Relaxed structures from a DFT study of Ni(dmap)2 adsorbed on Al/Ni-terminated NiAl(110) precovered with 4.9 Al(CH3) per nm²

They can include metastable forms and reference structures, such as a clean host or a free molecule. Learned potentials proposed many of the starting structures, and made any amorphous part.

A slab (Al64C18H48N2Ni57O2), relaxed in rev-vdW-DF2 with the first 56 atoms held:
191
Lattice="14.112 0 0 -4.704 11.6418 0 0 0 27.5" pbc="T T F"
Ni 0 0 6
Ni 7.056 0 6
Al 4.704 0.832 6
Al 11.76 0.832 6
Ni 2.352 1.663 6
Ni 9.408 1.663 6
Al 0 2.495 6
Al 7.056 2.495 6
Ni 4.704 3.326 6
Ni 11.76 3.326 6
Al 2.352 4.158 6
Al 9.408 4.158 6
Ni 0 4.989 6
Ni 7.056 4.989 6
Al -2.352 5.821 6
Al 4.704 5.821 6
Ni 2.352 6.652 6
Ni 9.408 6.652 6
Al 0 7.484 6
Al 7.056 7.484 6
Ni -2.352 8.316 6
Ni 4.704 8.316 6
Al 2.352 9.147 6
Al 9.408 9.147 6
Ni 0 9.979 6
Ni 7.056 9.979 6
Al -2.352 10.81 6
Al 4.704 10.81 6
Ni 3.528 0 8.037
Ni 10.584 0 8.037
Al 1.176 0.832 8.037
Al 8.232 0.832 8.037
Ni 5.88 1.663 8.037
Ni 12.936 1.663 8.037
Al 3.528 2.495 8.037
Al 10.584 2.495 8.037
Ni 1.176 3.326 8.037
Ni 8.232 3.326 8.037
Al -1.176 4.158 8.037
Al 5.88 4.158 8.037
Ni 3.528 4.989 8.037
Ni 10.584 4.989 8.037
Al 1.176 5.821 8.037
Al 8.232 5.821 8.037
Ni -1.176 6.652 8.037
Ni 5.88 6.652 8.037
Al 3.528 7.484 8.037
Al 10.584 7.484 8.037
Ni 1.176 8.316 8.037
Ni 8.232 8.316 8.037
Al -1.176 9.147 8.037
Al 5.88 9.147 8.037
Ni -3.528 9.979 8.037
Ni 3.528 9.979 8.037
Al 1.176 10.81 8.037
Al 8.232 10.81 8.037
Al -0.004 2.494 10.044
Al 7.05 2.484 10.046
Ni 11.777 3.33 10.046
Al 2.327 4.149 10.026
Al 9.441 4.171 10.027
Al -2.35 5.819 10.044
Al 4.715 5.828 10.049
Al -0.022 7.467 10.035
Al 4.704 0.838 10.108
Al 11.765 0.839 10.059
Ni 2.359 1.639 10.072
Ni 9.42 1.665 10.058
Ni 4.701 3.316 10.061
Ni -0.022 4.976 10.051
Ni 7.067 4.999 10.062
Ni 2.345 6.65 10.05
Ni 9.403 6.679 10.077
Al 7.059 7.482 10.106
Ni -2.369 8.344 10.066
Ni 4.717 8.32 10.101
Al 2.36 9.15 10.054
Al 9.403 9.153 10.125
Ni -0.004 9.984 10.072
Ni 7.058 9.974 10.077
Al -2.344 10.816 10.129
Al 4.697 10.804 10.075
Ni -4.686 11.626 10.063
Ni 2.338 11.63 10.103
Ni 12.95 1.762 11.992
Ni 8.303 3.336 11.952
Ni 1.084 3.366 11.98
Ni 3.463 4.991 11.964
Ni 10.682 4.964 11.997
Ni -1.193 6.557 11.992
Ni 1.136 8.287 11.984
Ni 10.597 0.018 12.065
Al 8.264 0.825 12.094
Al 3.464 2.593 12.121
Al 5.893 4.149 12.078
Al 8.285 5.74 12.129
Al 10.631 7.438 12.149
Al 3.504 7.464 12.105
Al -1.14 9.07 12.124
Al 5.897 9.137 12.12
Al 1.141 10.831 12.135
Al 8.198 10.903 12.11
Al 1.132 0.898 12.17
Ni 5.945 1.717 12.196
Al 10.597 2.493 12.193
Al 1.164 5.834 12.167
Ni 5.846 6.596 12.19
Ni 3.479 9.947 12.192
Ni 3.514 0.103 12.262
Ni 8.263 8.241 12.253
Ni -3.506 9.984 12.267
Al -1.192 4.161 12.839
Al 4.505 5.635 13.949
Al 7.362 2.627 13.953
Al 2.155 9 13.964
Al 4.761 10.821 13.988
Al 4.731 1.048 14.075
Al 6.996 7.393 14.071
Al 9.276 9.31 14.077
Al -2.214 10.719 14.1
H 0.968 3.372 14.322
H 10.451 5.49 14.401
O -0.945 4.114 14.733
H -1.503 6.567 14.734
H -0.456 1.553 14.815
C 0.288 3.509 15.195
H 11.477 1.334 15.359
C 10.166 5.786 15.422
H 9.715 6.796 15.385
C -0.109 2.132 15.688
H 1.309 5.339 15.707
H 9.428 5.075 15.809
C -1.79 6.809 15.766
H -2.262 7.805 15.779
C 7.842 2.732 15.869
H 3.71 4.29 15.945
C 4.317 5.201 15.864
C 1.78 8.814 15.897
C 4.655 1.474 16.013
H 8.934 2.852 15.967
C 6.974 7.139 16.043
H 0.773 8.388 16.026
C 9.019 9.773 15.995
C 4.83 10.649 15.958
C -1.939 10.506 16.06
H 0.731 1.591 16.159
H 5.19 2.408 16.226
C 0.967 4.418 16.204
H 7.944 9.806 16.223
H 9.454 10.76 16.204
H 3.611 1.604 16.337
H 5.284 5.004 16.343
N 11.367 5.805 16.279
H 7.081 6.066 16.262
H 4.253 9.77 16.28
H -0.87 10.347 16.269
H 5.86 10.51 16.316
C 11.811 1.264 16.404
H 7.55 1.823 16.417
H 7.36 3.586 16.374
Ni 12.075 4.026 16.352
H 3.814 5.998 16.435
H -0.896 6.822 16.403
H 2.496 8.139 16.392
H 1.813 9.781 16.424
H 6.017 7.468 16.476
H -2.495 9.661 16.482
H 4.41 11.53 16.468
H 12.205 0.254 16.593
H 5.098 0.682 16.637
H 7.779 7.666 16.567
H -2.248 11.405 16.614
N 12.866 2.269 16.654
H 1.839 3.921 16.653
H 9.481 9.058 16.693
H 0.272 4.702 17.013
H 10.973 1.471 17.081
C 10.993 6.127 17.692
H 10.366 7.039 17.714
O 11.099 3.789 17.87
H 9.287 4.816 17.864
C -0.759 2.114 18.048
H -0.38 1.086 18.186
H 0.05 2.826 18.242
H -2.183 6.321 18.241
C 10.321 4.896 18.27
H 12.522 2.313 18.733
C 10.222 4.947 19.789
H 9.589 5.786 20.119
H 9.778 4.014 20.162
H 11.223 5.057 20.234

A slab (Al64C18H48N2Ni57O2, net moment 0.2 μB), relaxed in rev-vdW-DF2 with the first 56 atoms held:
191
Lattice="14.112 0 0 -4.704 11.6418 0 0 0 27.5" pbc="T T F"
Ni 0 0 6
Ni 7.056 0 6
Al 4.704 0.832 6
Al 11.76 0.832 6
Ni 2.352 1.663 6
Ni 9.408 1.663 6
Al 0 2.495 6
Al 7.056 2.495 6
Ni 4.704 3.326 6
Ni 11.76 3.326 6
Al 2.352 4.158 6
Al 9.408 4.158 6
Ni 0 4.989 6
Ni 7.056 4.989 6
Al -2.352 5.821 6
Al 4.704 5.821 6
Ni 2.352 6.652 6
Ni 9.408 6.652 6
Al 0 7.484 6
Al 7.056 7.484 6
Ni -2.352 8.316 6
Ni 4.704 8.316 6
Al 2.352 9.147 6
Al 9.408 9.147 6
Ni 0 9.979 6
Ni 7.056 9.979 6
Al -2.352 10.81 6
Al 4.704 10.81 6
Ni 3.528 0 8.037
Ni 10.584 0 8.037
Al 1.176 0.832 8.037
Al 8.232 0.832 8.037
Ni 5.88 1.663 8.037
Ni 12.936 1.663 8.037
Al 3.528 2.495 8.037
Al 10.584 2.495 8.037
Ni 1.176 3.326 8.037
Ni 8.232 3.326 8.037
Al -1.176 4.158 8.037
Al 5.88 4.158 8.037
Ni 3.528 4.989 8.037
Ni 10.584 4.989 8.037
Al 1.176 5.821 8.037
Al 8.232 5.821 8.037
Ni -1.176 6.652 8.037
Ni 5.88 6.652 8.037
Al 3.528 7.484 8.037
Al 10.584 7.484 8.037
Ni 1.176 8.316 8.037
Ni 8.232 8.316 8.037
Al -1.176 9.147 8.037
Al 5.88 9.147 8.037
Ni -3.528 9.979 8.037
Ni 3.528 9.979 8.037
Al 1.176 10.81 8.037
Al 8.232 10.81 8.037
Al -0.021 2.478 10.04
Al 9.429 4.173 10.04
Al -0.008 7.476 10.046
Al 2.348 9.147 10.031
Al 9.41 9.147 10.034
Al 4.714 10.821 10.048
Ni 7.038 0.002 10.094
Al 4.701 0.827 10.12
Al 11.751 0.824 10.07
Ni 2.354 1.662 10.079
Ni 9.41 1.676 10.06
Al 7.042 2.485 10.066
Ni 4.704 3.325 10.098
Ni 11.76 3.325 10.068
Al 2.367 4.167 10.064
Ni -0.004 4.975 10.052
Ni 7.057 4.991 10.079
Al -2.345 5.827 10.066
Al 4.708 5.825 10.117
Ni 2.373 6.652 10.088
Ni 9.412 6.664 10.066
Al 7.047 7.466 10.08
Ni -2.357 8.324 10.068
Ni 4.701 8.309 10.078
Ni -0.002 9.986 10.085
Ni 7.065 9.972 10.064
Al -2.343 10.828 10.084
Ni 9.403 11.629 10.065
Ni 12.899 1.665 12.007
Ni 1.122 3.309 11.984
Ni 8.288 3.343 11.986
Ni 10.621 4.987 12.007
Ni 1.167 8.316 12.011
Ni 8.294 8.304 12.017
Ni -3.586 9.986 12.023
Ni 3.526 9.977 11.996
Al 8.255 0.835 12.103
Al 3.513 2.492 12.114
Al 5.895 4.163 12.106
Al 1.155 5.817 12.077
Ni -1.187 6.657 12.083
Al -1.193 9.144 12.101
Al 5.896 9.15 12.077
Ni 5.891 11.638 12.101
Al 1.118 0.88 12.164
Ni 5.93 1.665 12.24
Al 10.575 2.488 12.2
Al -1.165 4.167 12.198
Ni 3.481 4.992 12.238
Al 8.29 5.773 12.174
Al 3.505 7.528 12.179
Al 10.603 7.487 12.222
Al 1.197 10.768 12.18
Al 8.215 10.803 12.22
Ni 5.941 6.676 12.267
Ni -1.235 11.621 12.278
Al 4.653 10.729 13.942
Al 7.274 2.641 13.978
Al 2.117 4.046 13.973
Al 0.049 7.502 13.951
Al 7.215 7.7 14.005
Al -2.534 10.63 14.016
Al 4.673 0.893 14.091
Al 4.752 5.753 14.084
H 12.191 1.01 15.181
H -0.463 2.029 15.342
H 12.307 3.862 15.252
H 10.68 3.124 15.364
H 9.909 5.78 15.533
H -2.481 6.219 15.458
C 12.882 1.48 15.904
C 7.576 2.922 15.91
C 1.76 3.853 15.9
C 0.269 7.525 15.906
C 7.486 8.05 15.926
C -2.878 10.355 15.936
C 4.423 10.48 15.886
C 11.532 3.514 15.955
H 8.143 8.927 16.046
C 4.662 0.965 16.07
H 8.458 3.564 16.059
H 0.695 4.054 16.117
C 4.815 5.68 16.064
C 10.818 5.927 16.14
H 3.929 9.508 16.053
H -3.628 9.556 16.056
H 1.97 2.827 16.245
H 1.342 7.435 16.151
H -0.094 8.473 16.335
H 3.779 11.259 16.324
H 4.857 1.986 16.431
H 7.744 1.975 16.447
H 6.716 3.423 16.38
H 4.549 4.676 16.43
H -0.273 6.699 16.393
H 7.968 7.198 16.431
H 6.536 8.258 16.442
H 5.378 10.473 16.432
H -3.272 11.266 16.416
H 5.451 0.313 16.483
H 3.701 0.634 16.487
H 13.361 0.721 16.534
H 2.362 4.548 16.502
H 5.813 5.929 16.452
H 4.096 6.395 16.501
H -1.971 10.053 16.482
H 10.401 1.192 16.779
N 12.137 2.418 16.773
C 11.181 4.655 16.895
H 10.64 6.749 16.85
C 11.091 1.66 17.502
H 10.299 4.362 17.512
O -1.807 4.862 17.725
H 11.583 0.886 18.105
Ni -0.897 3.32 18.096
H 10.525 2.331 18.159
H 1.209 5.524 18.298
O 0 1.773 18.476
H 2.62 1.157 18.641
H 2.008 3.503 18.943
H -0.322 6.172 18.944
C 0.556 5.56 19.178
H -3.088 11.508 19.348
C 1.991 0.888 19.503
N 0.109 4.19 19.507
C 0.817 1.854 19.62
C 1.283 3.297 19.746
H 1.11 5.988 20.033
H 2.611 0.896 20.413
H -1.649 4.866 20.442
H 0.236 1.577 20.532
H 1.749 3.537 20.721
C -0.78 4.246 20.692
H -1.117 3.238 20.957
H -0.238 4.687 21.55

A slab (Al64C18H48N2Ni57O2), relaxed in rev-vdW-DF2 with the first 56 atoms held:
191
Lattice="14.112 0 0 -4.704 11.6418 0 0 0 27.5" pbc="T T F"
Ni 0 0 6
Ni 7.056 0 6
Al 4.704 0.832 6
Al 11.76 0.832 6
Ni 2.352 1.663 6
Ni 9.408 1.663 6
Al 0 2.495 6
Al 7.056 2.495 6
Ni 4.704 3.326 6
Ni 11.76 3.326 6
Al 2.352 4.158 6
Al 9.408 4.158 6
Ni 0 4.989 6
Ni 7.056 4.989 6
Al -2.352 5.821 6
Al 4.704 5.821 6
Ni 2.352 6.652 6
Ni 9.408 6.652 6
Al 0 7.484 6
Al 7.056 7.484 6
Ni -2.352 8.316 6
Ni 4.704 8.316 6
Al 2.352 9.147 6
Al 9.408 9.147 6
Ni 0 9.979 6
Ni 7.056 9.979 6
Al -2.352 10.81 6
Al 4.704 10.81 6
Ni 3.528 0 8.037
Ni 10.584 0 8.037
Al 1.176 0.832 8.037
Al 8.232 0.832 8.037
Ni 5.88 1.663 8.037
Ni 12.936 1.663 8.037
Al 3.528 2.495 8.037
Al 10.584 2.495 8.037
Ni 1.176 3.326 8.037
Ni 8.232 3.326 8.037
Al -1.176 4.158 8.037
Al 5.88 4.158 8.037
Ni 3.528 4.989 8.037
Ni 10.584 4.989 8.037
Al 1.176 5.821 8.037
Al 8.232 5.821 8.037
Ni -1.176 6.652 8.037
Ni 5.88 6.652 8.037
Al 3.528 7.484 8.037
Al 10.584 7.484 8.037
Ni 1.176 8.316 8.037
Ni 8.232 8.316 8.037
Al -1.176 9.147 8.037
Al 5.88 9.147 8.037
Ni -3.528 9.979 8.037
Ni 3.528 9.979 8.037
Al 1.176 10.81 8.037
Al 8.232 10.81 8.037
Al -2.351 5.832 10.048
Al 4.691 5.807 10.05
Ni 9.425 6.661 10.039
Al -0.035 7.474 10.042
Al 7.081 7.489 10.022
Ni -2.371 8.312 10.042
Al 9.407 9.144 10.037
Al -2.359 10.804 10.037
Ni 14.095 0.02 10.057
Al 4.711 0.833 10.066
Al 11.757 0.84 10.124
Ni 2.35 1.674 10.066
Ni 9.415 1.659 10.07
Al 0.003 2.498 10.126
Al 7.05 2.485 10.067
Ni 4.693 3.314 10.107
Ni 11.78 3.321 10.076
Al 2.349 4.165 10.108
Al 9.422 4.171 10.056
Ni 0.003 4.966 10.082
Ni 7.06 4.98 10.055
Ni 2.337 6.641 10.064
Ni 4.715 8.322 10.056
Al 2.362 9.153 10.052
Ni -0.003 9.978 10.064
Ni 7.045 10.007 10.061
Al 4.706 10.806 10.102
Ni 2.36 11.64 10.108
Ni 8.254 3.343 12.037
Ni 10.604 5.124 12.004
Ni 5.944 6.647 11.959
Ni -1.299 6.696 12.021
Ni 1.11 8.326 11.974
Ni 8.313 8.282 11.968
Ni -3.547 9.904 11.96
Ni -1.208 11.621 12.029
Al 1.206 0.757 12.098
Al 8.266 0.809 12.114
Al 3.491 2.515 12.126
Al 10.548 2.58 12.112
Al 5.908 4.156 12.116
Al 1.096 5.927 12.137
Al 3.536 7.479 12.064
Al 5.952 9.053 12.117
Al 1.152 10.796 12.132
Al 8.264 10.757 12.141
Ni 5.87 1.65 12.182
Al -1.219 4.233 12.189
Ni 3.565 5.039 12.206
Al 8.242 5.818 12.157
Al -1.197 9.155 12.171
Ni 3.503 9.928 12.194
Ni 5.908 11.566 12.248
Ni 12.934 1.682 12.269
Ni 1.146 3.422 12.252
Al 10.565 7.523 12.882
Al 4.566 0.769 13.975
Al 7.184 2.51 13.973
Al 4.942 5.972 13.955
Al 2.175 8.95 13.955
Al 11.645 0.947 14.093
Al 0.159 2.344 14.09
Al 2.352 4.342 14.082
Al 4.721 10.627 14.072
H 9.74 9.742 14.204
H 10.624 5.095 14.353
O 10.347 7.833 14.772
H -2.224 9.986 15.006
C 9.931 9.173 15.14
H 8.565 6.101 15.153
H 10.243 3.613 15.268
C 10.745 4.594 15.325
H 7.832 8.73 15.308
H 11.819 4.457 15.512
H -0.647 8.572 15.712
C -2.979 9.822 15.791
C 4.336 0.867 15.94
C 7.457 2.214 15.918
C 5.35 6.162 15.88
C 2.091 8.492 15.873
C 8.637 9.149 15.934
C 0.491 1.897 15.999
C 2.218 4.662 16.035
H 6.19 6.863 16.003
H 1.361 7.687 16.03
C 4.91 10.185 15.996
H 7.289 1.147 16.138
C 11.447 1.263 16.052
H 8.194 4.626 16.108
C 8.702 5.603 16.122
H 4.9 9.089 16.096
H 0.09 0.899 16.229
H 1.571 1.894 16.201
H 8.484 2.453 16.23
H 3.067 8.133 16.221
H 8.35 10.175 16.22
H -3.224 10.8 16.237
H 3.356 0.479 16.251
H 10.385 1.26 16.337
H 4.404 1.915 16.274
H 11.886 2.226 16.344
H 5.644 5.193 16.315
H 2.565 5.675 16.276
H 1.177 4.575 16.38
N 10.145 5.423 16.386
H 5.855 10.546 16.418
H 5.115 0.303 16.477
H 4.505 6.541 16.472
Ni 11.029 7.129 16.465
H 1.815 9.347 16.508
H 6.764 2.79 16.552
H 2.826 3.953 16.619
H 4.088 10.581 16.613
H 11.947 0.487 16.651
H 0.026 2.606 16.701
C -0.924 8.879 16.729
H 8.72 8.542 16.849
N -2.397 8.913 16.825
H 8.267 6.223 16.914
H -0.503 9.877 16.938
H -0.545 8.148 17.452
H -1.614 4.633 17.555
H 10.17 3.695 17.656
C 10.352 4.782 17.728
O -2.276 6.563 17.995
C 11.745 5.168 18.182
C -2.788 9.351 18.189
H 10.233 9.425 18.256
H 9.623 5.227 18.423
H -2.345 10.342 18.393
H -2.427 8.612 18.912
C 12.013 4.817 19.638
H 11.976 3.728 19.796
H -1.101 5.174 19.927
H 11.27 5.3 20.29

A slab (Al64C18H48N2Ni57O2), relaxed in rev-vdW-DF2 with the first 56 atoms held:
191
Lattice="14.112 0 0 -4.704 11.6418 0 0 0 27.5" pbc="T T F"
Ni 0 0 6
Ni 7.056 0 6
Al 4.704 0.832 6
Al 11.76 0.832 6
Ni 2.352 1.663 6
Ni 9.408 1.663 6
Al 0 2.495 6
Al 7.056 2.495 6
Ni 4.704 3.326 6
Ni 11.76 3.326 6
Al 2.352 4.158 6
Al 9.408 4.158 6
Ni 0 4.989 6
Ni 7.056 4.989 6
Al -2.352 5.821 6
Al 4.704 5.821 6
Ni 2.352 6.652 6
Ni 9.408 6.652 6
Al 0 7.484 6
Al 7.056 7.484 6
Ni -2.352 8.316 6
Ni 4.704 8.316 6
Al 2.352 9.147 6
Al 9.408 9.147 6
Ni 0 9.979 6
Ni 7.056 9.979 6
Al -2.352 10.81 6
Al 4.704 10.81 6
Ni 3.528 0 8.037
Ni 10.584 0 8.037
Al 1.176 0.832 8.037
Al 8.232 0.832 8.037
Ni 5.88 1.663 8.037
Ni 12.936 1.663 8.037
Al 3.528 2.495 8.037
Al 10.584 2.495 8.037
Ni 1.176 3.326 8.037
Ni 8.232 3.326 8.037
Al -1.176 4.158 8.037
Al 5.88 4.158 8.037
Ni 3.528 4.989 8.037
Ni 10.584 4.989 8.037
Al 1.176 5.821 8.037
Al 8.232 5.821 8.037
Ni -1.176 6.652 8.037
Ni 5.88 6.652 8.037
Al 3.528 7.484 8.037
Al 10.584 7.484 8.037
Ni 1.176 8.316 8.037
Ni 8.232 8.316 8.037
Al -1.176 9.147 8.037
Al 5.88 9.147 8.037
Ni -3.528 9.979 8.037
Ni 3.528 9.979 8.037
Al 1.176 10.81 8.037
Al 8.232 10.81 8.037
Ni 0.032 0.013 10.048
Ni 2.337 1.659 10.047
Al 0.009 2.488 10.049
Ni 9.41 6.657 10.047
Al 0.001 7.487 10.031
Ni -2.338 8.301 10.043
Al 9.426 9.163 10.028
Ni 7.045 9.966 10.048
Al -2.347 10.811 10.046
Al 4.686 0.82 10.053
Al 11.786 0.832 10.055
Ni 9.439 1.676 10.088
Al 7.078 2.495 10.069
Ni 4.711 3.317 10.094
Ni 11.77 3.334 10.104
Al 2.347 4.143 10.098
Al 9.431 4.155 10.106
Ni -0.012 4.989 10.052
Ni 7.058 4.975 10.121
Al 4.7 5.793 10.111
Al 11.746 5.806 10.081
Ni 2.367 6.641 10.064
Al 7.044 7.464 10.054
Ni 4.699 8.282 10.105
Al 2.366 9.151 10.067
Ni 0.004 9.968 10.056
Al 4.693 10.794 10.07
Ni 2.341 11.629 10.08
Ni 13.06 1.603 12.014
Ni 5.855 1.654 12.022
Ni -1.179 6.678 12.017
Ni 8.275 8.34 11.975
Ni 1.128 8.377 12.015
Ni -3.507 10.045 11.976
Ni -1.271 11.614 12.008
Ni 5.936 11.624 12.03
Al 8.255 0.797 12.064
Al 3.533 2.417 12.144
Ni 1.179 3.118 12.096
Al 8.296 5.814 12.081
Al 1.119 5.907 12.07
Al 3.518 7.447 12.117
Al 10.563 7.556 12.12
Al 5.9 9.139 12.111
Al 8.241 10.792 12.106
Al 10.675 2.41 12.194
Ni 8.284 3.295 12.193
Al -1.063 4.089 12.179
Al 5.869 4.131 12.167
Ni 5.933 6.645 12.193
Al -1.203 9.158 12.213
Ni 3.482 9.951 12.213
Al 1.101 10.878 12.162
Ni 3.393 4.921 12.264
Ni 10.722 4.951 12.27
Al 1.224 0.761 12.948
Al 7.265 7.548 13.949
Al 7.053 2.289 13.966
Al 1.939 4.18 14.008
Al 4.685 5.806 14.047
Al -2.175 6.005 14.006
Al 2.218 9.024 13.991
Al 4.808 10.863 13.972
Al 9.394 4.236 14.072
H 9.415 10.309 14.35
O 1.164 0.342 14.816
H 12.609 0.421 14.847
H 3.751 2.172 14.784
H -1.041 11.475 15.018
H -0.958 2.627 15.2
C 9.676 10.926 15.236
H 0.192 4.929 15.654
C 8.426 11.635 15.72
C 1.277 4.787 15.771
H -2.921 9.486 15.767
C 7.294 1.833 15.887
C 3.884 2.348 15.861
C -1.965 6.477 15.913
C 7.667 7.602 15.882
C 1.944 8.835 15.938
C 4.969 10.871 15.948
H 1.705 5.771 16.017
C 4.723 5.825 16.036
H -1.057 7.085 16.044
H 8.755 7.501 16.012
H 6.8 0.883 16.136
H 8.369 1.701 16.077
H 4.961 2.423 16.067
C 9.311 4.395 16.05
H 1.045 8.232 16.139
C -0.799 11.598 16.082
H 4.999 0.005 16.205
C 12.859 2.381 16.231
H 3.4 3.281 16.163
H -2.827 7.083 16.239
C -3.768 10.002 16.243
H 7.733 10.954 16.234
H 10.196 0.128 16.31
H 11.759 2.268 16.272
H 7.352 8.55 16.348
H 5.537 9.988 16.286
H 8.269 4.456 16.396
H 5.551 5.197 16.407
H 9.835 5.291 16.407
H 4.891 6.845 16.415
H 7.191 6.783 16.436
H 2.801 8.337 16.42
H 1.813 9.813 16.427
H 3.985 10.836 16.435
Ni 1.361 1.291 16.491
H 9.77 3.523 16.542
H 3.792 5.454 16.485
N 13.517 1.119 16.642
N 3.297 1.208 16.595
H 6.94 2.603 16.59
H 1.419 4.104 16.622
H -1.897 5.608 16.584
H 9.628 9.247 16.593
H -1.182 10.743 16.649
H -0.938 3.18 16.914
H -3.397 10.558 17.12
C 13.109 0.796 18.032
H 12.01 0.703 18.077
C 3.582 1.349 18.059
O 1.392 2.195 18.072
H 4.662 1.534 18.212
H 3.061 3.434 18.245
H 8.86 11.487 18.337
H 3.308 0.395 18.538
C 2.679 2.445 18.591
H 13.46 1.589 18.7
C 2.634 2.473 20.114
H 1.927 3.245 20.448
H 2.294 1.501 20.503
H 3.623 2.705 20.538

A slab (Al64C18H48N2Ni57O2, net moment 1.2 μB), relaxed in rev-vdW-DF2 with the first 56 atoms held:
191
Lattice="14.112 0 0 -4.704 11.6418 0 0 0 27.5" pbc="T T F"
Ni 0 0 6
Ni 7.056 0 6
Al 4.704 0.832 6
Al 11.76 0.832 6
Ni 2.352 1.663 6
Ni 9.408 1.663 6
Al 0 2.495 6
Al 7.056 2.495 6
Ni 4.704 3.326 6
Ni 11.76 3.326 6
Al 2.352 4.158 6
Al 9.408 4.158 6
Ni 0 4.989 6
Ni 7.056 4.989 6
Al -2.352 5.821 6
Al 4.704 5.821 6
Ni 2.352 6.652 6
Ni 9.408 6.652 6
Al 0 7.484 6
Al 7.056 7.484 6
Ni -2.352 8.316 6
Ni 4.704 8.316 6
Al 2.352 9.147 6
Al 9.408 9.147 6
Ni 0 9.979 6
Ni 7.056 9.979 6
Al -2.352 10.81 6
Al 4.704 10.81 6
Ni 3.528 0 8.037
Ni 10.584 0 8.037
Al 1.176 0.832 8.037
Al 8.232 0.832 8.037
Ni 5.88 1.663 8.037
Ni 12.936 1.663 8.037
Al 3.528 2.495 8.037
Al 10.584 2.495 8.037
Ni 1.176 3.326 8.037
Ni 8.232 3.326 8.037
Al -1.176 4.158 8.037
Al 5.88 4.158 8.037
Ni 3.528 4.989 8.037
Ni 10.584 4.989 8.037
Al 1.176 5.821 8.037
Al 8.232 5.821 8.037
Ni -1.176 6.652 8.037
Ni 5.88 6.652 8.037
Al 3.528 7.484 8.037
Al 10.584 7.484 8.037
Ni 1.176 8.316 8.037
Ni 8.232 8.316 8.037
Al -1.176 9.147 8.037
Al 5.88 9.147 8.037
Ni -3.528 9.979 8.037
Ni 3.528 9.979 8.037
Al 1.176 10.81 8.037
Al 8.232 10.81 8.037
Ni 14.102 0.019 10.043
Al 4.69 0.823 10.044
Ni 2.345 1.698 10.034
Al 0.004 2.505 10.029
Al 7.043 2.474 10.01
Al 9.438 9.165 10.02
Al 11.745 0.815 10.067
Ni 9.401 1.639 10.092
Ni 4.689 3.343 10.065
Ni 11.762 3.328 10.063
Al 2.368 4.197 10.092
Al 9.421 4.162 10.052
Ni 0.006 5.005 10.065
Ni 7.041 4.976 10.058
Al 4.695 5.82 10.121
Al 11.756 5.821 10.098
Ni 2.343 6.683 10.084
Ni 9.423 6.663 10.065
Al -0.016 7.495 10.083
Al 7.036 7.466 10.053
Ni -2.328 8.313 10.09
Ni 4.693 8.301 10.082
Al 2.354 9.167 10.087
Ni -0.015 9.963 10.061
Ni 7.057 9.973 10.071
Al -2.342 10.816 10.053
Al 4.698 10.8 10.127
Ni 2.375 11.619 10.095
Ni 5.865 1.668 11.949
Ni 8.282 8.344 11.946
Ni 12.993 1.627 12.001
Ni 1.183 3.301 12.017
Ni 8.187 3.278 11.963
Ni -3.466 9.989 11.975
Ni -1.207 11.618 12.004
Al 3.532 2.443 12.126
Al 10.588 2.501 12.082
Al -1.121 4.093 12.109
Al 5.906 4.123 12.125
Al 8.234 5.812 12.057
Al 1.109 5.912 12.141
Ni -1.209 6.702 12.119
Al 3.501 7.504 12.13
Ni 1.119 8.405 12.061
Al 5.89 9.144 12.077
Al 1.096 10.878 12.145
Ni 10.638 0.023 12.222
Al 1.191 0.82 12.162
Al 8.21 0.852 12.219
Ni 10.571 4.971 12.215
Ni 5.909 6.674 12.246
Al 10.559 7.528 12.169
Al 8.296 10.76 12.159
Ni 3.487 4.989 12.326
Ni 3.395 9.962 12.306
Al -1.18 9.181 12.769
Al 9.181 4.021 13.941
Al 7.323 7.614 13.947
Al 11.895 1.017 13.974
Al 2.082 4.12 14.002
Al -2.23 5.715 14.012
Al 4.796 5.788 14.114
Al 4.85 10.634 14.057
Al 2.003 9.115 14.225
H 5.215 1.95 14.376
O -1.22 9.412 14.601
H 1.608 0.909 14.891
H -3.62 10.33 14.858
H -2.795 8.106 14.99
H 2.662 6.75 15.189
H 7.037 1.142 15.322
O 1.318 10.426 15.308
C 4.956 2.29 15.39
H 3.894 2.571 15.407
C -2.193 8.893 15.501
Ni -0.537 11.114 15.541
H 5.562 3.18 15.639
C 2.353 7.723 15.595
C 7.942 7.736 15.822
C -3.162 10.026 15.815
C 12.067 1.327 15.921
C 8.799 3.877 15.877
C 1.552 4.17 15.911
C 11.987 5.21 15.924
H 8.841 7.106 15.933
C 1.569 0.8 15.984
H 7.72 3.708 16.019
H 11.706 4.149 15.996
H 8.239 8.774 16.038
H 6.463 10.087 15.977
C 5.38 10.277 15.953
H 12.78 2.14 16.122
H 0.694 3.506 16.092
H 1.236 5.199 16.143
C 5.047 5.734 16.086
H 1.395 7.558 16.12
H 3.158 10.737 16.215
H 0.515 0.795 16.314
C 6.636 0.823 16.298
N 5.191 1.198 16.347
H 9.333 3.027 16.332
H -1.114 5.315 16.342
H 6.027 5.302 16.342
H 11.098 1.611 16.362
H 2.071 1.658 16.444
H 9.077 4.784 16.433
H -0.851 7.446 16.354
H 3.095 8.019 16.355
H 4.88 9.385 16.363
C 2.095 10.96 16.388
N -2.448 11.203 16.387
H 12.412 0.425 16.451
H 5.022 6.756 16.493
H 10.145 9.701 16.5
H 2.352 3.915 16.623
H 4.262 5.156 16.594
H 11.291 5.777 16.559
H 7.208 7.425 16.577
H 5.19 11.122 16.634
C -1.477 8.278 16.696
H 7.2 1.352 17.088
H -0.805 9.016 17.156
H -2.184 7.9 17.451
C 4.853 1.7 17.694
H 3.809 2.04 17.71
H 1.877 9.278 17.744
C 1.702 10.361 17.736
H 0.635 10.531 17.945
C -2.498 11.133 17.866
H 5.495 2.565 17.952
H -2.01 10.226 18.233
H -3.552 11.128 18.206
H 2.703 0.365 18.3
H 4.992 0.92 18.451
H 2.298 10.816 18.544
